Calculations on a fcc Cu(111)/rhombohedral NaTlO₂(101̄4) stack with r2SCAN+rVV10 yield a shortest interfacial contact distance of 1.88 Å and a dipole-induced potential shift at the interface of 1.03 eV.
Calculations on a face-centered cubic Ag(100)/olivine-type BeAl₂O₄(010) stack with r2SCAN+rVV10 yield a shortest interfacial contact distance of 2.39 Å and a dipole-induced potential shift at the interface of 0.0971 eV.
With r2SCAN+rVV10, we obtain for a delafossite PtCoO₂(011̄2)/cubic Y₃Al₅O₁₂(110) stack a shortest interfacial contact distance of 1.88 Å.
With r2SCAN+rVV10, we obtain for a tetragonal ZnGa₂S₄(100)/kesterite Cu₂ZnSnS₄(100) stack a shortest interfacial contact distance of 2.29 Å.